Simulation summary

CaIn2Te4 (space group Cccm, orthorhombic), temperature: 300
functional: r2SCAN+rVV10
lattice contribution to the thermal conductivity at room temperature, maximized over direction (Boltzmann equation, r2SCAN functional): 1.12 W m-1 K-1
mean κ_lat at room temperature with no phonon–isotope scattering (r2SCAN phonon BTE): 0.80 W m-1 K-1
mean fractional phonon linewidth ⟨Γ/ω⟩ at room temperature from vdW-corrected r²SCAN: 4.0 %
proportion of κ_lat due to interband phonon tunnelling at room temperature (r2SCAN with vdW interactions): 13 %
proportion of heat-carrying phonon scattering due to four-phonon interactions in an r2SCAN BTE calculation at room temperature: 11 %
r2SCAN BTE mean free path Λ50 at 50% thermal conductivity accumulation at room temperature: 14.6 nm

KRhO2 (space group R-3m, rhombohedral), temperature: 300, grain: 20
functional: DFT (r2SCAN)
lattice contribution to the thermal conductivity at room temperature, maximized over direction (Boltzmann equation, r2SCAN functional): 46.74 W m-1 K-1
mean κ_lat at room temperature with no phonon–isotope scattering (r2SCAN phonon BTE): 35.87 W m-1 K-1
proportion of heat-carrying phonon scattering due to four-phonon interactions in an r2SCAN BTE calculation at room temperature: 19 %
r2SCAN BTE mean free path Λ50 at 50% thermal conductivity accumulation at room temperature: 49.7 nm

orthorhombic calcium chloride (space group Pnnm, orthorhombic), temperature: 300
functional: r2SCAN+rVV10
lattice contribution to the thermal conductivity at room temperature, maximized over direction (Boltzmann equation, r2SCAN functional): 2.79 W m-1 K-1
lattice thermal conductivity along the least conductive direction at room temperature (BTE, r2SCAN): 2.23 W m-1 K-1
r2SCAN Boltzmann-transport lattice thermal conductivity anisotropy (highest/lowest direction) at room temperature: 1.25
mean κ_lat at room temperature with no phonon–isotope scattering (r2SCAN phonon BTE): 2.58 W m-1 K-1
mean fractional phonon linewidth ⟨Γ/ω⟩ at room temperature from vdW-corrected r²SCAN: 3.2 %
proportion of κ_lat due to interband phonon tunnelling at room temperature (r2SCAN with vdW interactions): 9 %

K3TmU3O12 (space group R-3m, rhombohedral), temperature: 300
functional: DFT (r2SCAN)
lattice contribution to the thermal conductivity at room temperature, maximized over direction (Boltzmann equation, r2SCAN functional): 3.25 W m-1 K-1
mean κ_lat at room temperature with no phonon–isotope scattering (r2SCAN phonon BTE): 3.01 W m-1 K-1
proportion of heat-carrying phonon scattering due to four-phonon interactions in an r2SCAN BTE calculation at room temperature: 18 %
r2SCAN BTE mean free path Λ50 at 50% thermal conductivity accumulation at room temperature: 10.5 nm

cobaltite (cobalt sulfarsenide), temperature: 300
functional: DFT (r2SCAN)
lattice contribution to the thermal conductivity at room temperature, maximized over direction (Boltzmann equation, r2SCAN functional): 32.25 W m-1 K-1
lattice thermal conductivity along the least conductive direction at room temperature (BTE, r2SCAN): 26.96 W m-1 K-1
r2SCAN Boltzmann-transport lattice thermal conductivity anisotropy (highest/lowest direction) at room temperature: 1.20
mean κ_lat at room temperature with no phonon–isotope scattering (r2SCAN phonon BTE): 29.65 W m-1 K-1
average phonon linewidth-to-frequency ratio at room temperature from the Boltzmann transport equation with r2SCAN: 0.2 %
Wigner coherence term as a fraction of the total lattice thermal conductivity at room temperature (r2SCAN, Boltzmann transport): 0.0 %

pyrochlore Pb2Nd2O7, temperature: 300
functional: DFT (r2SCAN)
lattice contribution to the thermal conductivity at room temperature, maximized over direction (Boltzmann equation, r2SCAN functional): 6.36 W m-1 K-1
mean κ_lat at room temperature with no phonon–isotope scattering (r2SCAN phonon BTE): 6.39 W m-1 K-1
proportion of heat-carrying phonon scattering due to four-phonon interactions in an r2SCAN BTE calculation at room temperature: 6 %
r2SCAN BTE mean free path Λ50 at 50% thermal conductivity accumulation at room temperature: 75.1 nm

orthorhombic iron ditelluride
functional: DFT (r2SCAN)
lattice contribution to the thermal conductivity at room temperature, maximized over direction (Boltzmann equation, r2SCAN functional): 19.41 W m-1 K-1
r2SCAN BTE mean free path Λ50 at 50% thermal conductivity accumulation at room temperature: 90.2 nm
mean κ_lat at room temperature with no phonon–isotope scattering (r2SCAN phonon BTE): 19.80 W m-1 K-1
proportion of heat-carrying phonon scattering due to four-phonon interactions in an r2SCAN BTE calculation at room temperature: 3 %

chernovite-(Y) (yttrium arsenate), temperature: 300, grain: 20
functional: DFT (r2SCAN)
lattice contribution to the thermal conductivity at room temperature, maximized over direction (Boltzmann equation, r2SCAN functional): 17.93 W m-1 K-1
mean κ_lat at room temperature with no phonon–isotope scattering (r2SCAN phonon BTE): 13.41 W m-1 K-1
proportion of heat-carrying phonon scattering due to four-phonon interactions in an r2SCAN BTE calculation at room temperature: 5 %
r2SCAN BTE mean free path Λ50 at 50% thermal conductivity accumulation at room temperature: 35.9 nm

La2GaAlO6 (space group R-3, rhombohedral), temperature: 300, grain: 20
functional: DFT (r2SCAN)
lattice contribution to the thermal conductivity at room temperature, maximized over direction (Boltzmann equation, r2SCAN functional): 5.48 W m-1 K-1
mean κ_lat at room temperature with no phonon–isotope scattering (r2SCAN phonon BTE): 4.75 W m-1 K-1
proportion of heat-carrying phonon scattering due to four-phonon interactions in an r2SCAN BTE calculation at room temperature: 13 %
r2SCAN BTE mean free path Λ50 at 50% thermal conductivity accumulation at room temperature: 4.4 nm

DyScOS2 (space group P4/nmm, tetragonal), temperature: 300
functional: DFT (r2SCAN)
lattice contribution to the thermal conductivity at room temperature, maximized over direction (Boltzmann equation, r2SCAN functional): 10.68 W m-1 K-1
mean κ_lat at room temperature with no phonon–isotope scattering (r2SCAN phonon BTE): 7.65 W m-1 K-1
proportion of heat-carrying phonon scattering due to four-phonon interactions in an r2SCAN BTE calculation at room temperature: 12 %
r2SCAN BTE mean free path Λ50 at 50% thermal conductivity accumulation at room temperature: 14.2 nm

CaCuAs (space group P63/mmc, hexagonal), temperature: 300
functional: DFT (r2SCAN)
lattice contribution to the thermal conductivity at room temperature, maximized over direction (Boltzmann equation, r2SCAN functional): 6.28 W m-1 K-1
lattice thermal conductivity along the least conductive direction at room temperature (BTE, r2SCAN): 3.16 W m-1 K-1
r2SCAN Boltzmann-transport lattice thermal conductivity anisotropy (highest/lowest direction) at room temperature: 1.99
mean κ_lat at room temperature with no phonon–isotope scattering (r2SCAN phonon BTE): 5.31 W m-1 K-1
mean relative phonon linewidth at room temperature (r2SCAN): 1.5 %
Wigner coherence term as a fraction of the total lattice thermal conductivity at room temperature (r2SCAN, Boltzmann transport): 3 %

Ra2IBrF2 (space group P4mm, tetragonal), temperature: 300
functional: DFT (r2SCAN)
lattice contribution to the thermal conductivity at room temperature, maximized over direction (Boltzmann equation, r2SCAN functional): 1.31 W m-1 K-1
lattice thermal conductivity along the least conductive direction at room temperature (BTE, r2SCAN): 0.63 W m-1 K-1
r2SCAN Boltzmann-transport lattice thermal conductivity anisotropy (highest/lowest direction) at room temperature: 2.07
mean κ_lat at room temperature with no phonon–isotope scattering (r2SCAN phonon BTE): 1.09 W m-1 K-1
average phonon linewidth-to-frequency ratio at room temperature from the Boltzmann transport equation with r2SCAN: 3.3 %
Wigner coherence term as a fraction of the total lattice thermal conductivity at room temperature (r2SCAN, Boltzmann transport): 8 %

PbHo2S4 (space group Pnma, orthorhombic), temperature: 300
functional: r2SCAN+rVV10
lattice contribution to the thermal conductivity at room temperature, maximized over direction (Boltzmann equation, r2SCAN functional): 1.09 W m-1 K-1
mean κ_lat at room temperature with no phonon–isotope scattering (r2SCAN phonon BTE): 0.66 W m-1 K-1
proportion of heat-carrying phonon scattering due to four-phonon interactions in an r2SCAN BTE calculation at room temperature: 22 %
r2SCAN BTE mean free path Λ50 at 50% thermal conductivity accumulation at room temperature: 2.6 nm

ScF3 (scandium fluoride) (space group Pnma, orthorhombic), temperature: 300
functional: DFT (r2SCAN)
lattice contribution to the thermal conductivity at room temperature, maximized over direction (Boltzmann equation, r2SCAN functional): 5.07 W m-1 K-1
mean κ_lat at room temperature with no phonon–isotope scattering (r2SCAN phonon BTE): 4.01 W m-1 K-1
proportion of heat-carrying phonon scattering due to four-phonon interactions in an r2SCAN BTE calculation at room temperature: 9 %
r2SCAN BTE mean free path Λ50 at 50% thermal conductivity accumulation at room temperature: 5.6 nm

BaBr2 (barium bromide) (space group P-6, hexagonal), temperature: 300
functional: r2SCAN+rVV10
lattice contribution to the thermal conductivity at room temperature, maximized over direction (Boltzmann equation, r2SCAN functional): 0.52 W m-1 K-1
mean κ_lat at room temperature with no phonon–isotope scattering (r2SCAN phonon BTE): 0.48 W m-1 K-1
proportion of heat-carrying phonon scattering due to four-phonon interactions in an r2SCAN BTE calculation at room temperature: 12 %
r2SCAN BTE mean free path Λ50 at 50% thermal conductivity accumulation at room temperature: 8.9 nm

KY2CuO4 (space group P-3m1, trigonal), temperature: 300
functional: DFT (r2SCAN)
lattice contribution to the thermal conductivity at room temperature, maximized over direction (Boltzmann equation, r2SCAN functional): 9.13 W m-1 K-1
mean κ_lat at room temperature with no phonon–isotope scattering (r2SCAN phonon BTE): 7.78 W m-1 K-1
proportion of heat-carrying phonon scattering due to four-phonon interactions in an r2SCAN BTE calculation at room temperature: 8 %
r2SCAN BTE mean free path Λ50 at 50% thermal conductivity accumulation at room temperature: 33.2 nm